formula & symmetry & case & theory & remark & formation energy from the elements [eV per atom] & measured \\
\hline
BaSrPt2Ge6 & Amm2 & - & PET-OMAD-S (machine-learned potential) & - & -0.68 & - \\
Ca₂CuWO₆ & C2/m, monoclinic & - & PBEsol & - & -2.34 & - \\
Tl₂NaSbO₄ & I4̄, tetragonal & - & HSE06 & - & -1.13 & - \\
Ba₂IrNiO₆ & Fm3̄m, cubic & - & mBEEF & - & -1.89 & - \\
Be₂CdTe₃ & I4/mmm, tetragonal & - & r2SCAN & - & 0.04 & - \\
Pt₅NiAs & P4/mmm, tetragonal & - & r2SCAN+rVV10 & - & -0.12 & - \\
MnFe₈Co₃Ni₄ & P4mm, tetragonal & - & HSE06 & doubtful: it includes the strain energy of another functional's geometry & 0.04 & - \\
SrAu₂P₂ & I4/mmm, tetragonal & - & PBEsol & - & -0.49 & - \\
VN₂S₆ & R3, rhombohedral & - & SOGGA11 & doubtful: it includes the strain energy of another functional's geometry & 0.53 & - \\
SrBaHf2O6 & P4/mmm & - & PBEsol & - & -3.50 & - \\
Ag₂CuSnTe₄ & Aem2, orthorhombic & - & PBEsol & - & -0.07 & - \\
LiMgPt₃Si & R3m, rhombohedral & - & PET-OMAD-S (machine-learned potential) & - & -0.78 & - \\
NaLiZnTe₂ & P3m1, trigonal & - & RPA@r2SCAN & - & -0.95 & - \\
HfNb₃Pt₈ & Immm, orthorhombic & - & r2SCAN & - & -0.85 & - \\
NbCo₃B₂ & P6/mmm, hexagonal & - & RPA@PBEsol & doubtful: it includes the strain energy of another functional's geometry & -0.32 & - \\
GeZr₆C₆Sn & R3m, rhombohedral & - & PBEsol & - & -0.03 & - \\
ZnTiBr6 & R-3 & - & r2SCAN & - & -1.25 & - \\
AuCrS₂ & P2/c, monoclinic & - & r2SCAN & not the ground state & -0.73 & - \\
NaUF₆ & R3̄, rhombohedral & - & SevenNet-0 (machine-learned potential) & - & -3.29 & - \\
SnZnGe2O6 & R3 & R3 order with 29% unlike pairs & SevenNet-l3i5 (machine-learned potential) & - & -1.34 & - \\
NaBiHf₂O₆ & C2/m, monoclinic & - & r2SCAN & - & -2.69 & - \\
ordered Ba₀.₅Sr₀.₅In & R3m, rhombohedral & - & PBEsol & - & -0.35 & - \\
Na₂PbF₂I₄ & I4/mmm, tetragonal & - & SCAN+rVV10 & doubtful: it includes the strain energy of another functional's geometry & -1.32 & - \\
ZnWO4 & C2 & - & r2SCAN & - & -2.00 & ZnWO4 (P2/c): formation enthalpy -293 kcal/mol, or -2.12 eV/atom (298 K) \\
TiFeSb & P63mc & - & SCAN+rVV10 & doubtful & -0.35 & - \\
RbLiAg₂Se₂ & C2/m, monoclinic & - & r2SCAN+D3(BJ)-ATM & - & -0.69 & - \\
La₃TiSb₅ & P6₃/mcm, hexagonal & - & r2SCAN & doubtful: it includes the strain energy of another functional's geometry & -1.15 & - \\
Ba₂PdS & R3̄m, rhombohedral & - & rMS-RPBEl & - & -1.21 & - \\
HfPdNiAl & P-6m2 & - & PET-OMat-S (machine-learned potential) & - & -0.72 & - \\
LaZnPb & P63mc & - & HSE06 & doubtful: it includes the strain energy of another functional's geometry & -0.56 & - \\
K₂PuCl₆ & P3̄m1, trigonal & - & PBEsol & - & -1.92 & - \\
Ti3Co2Au3 & P-62m & - & r2SCAN & - & -0.40 & - \\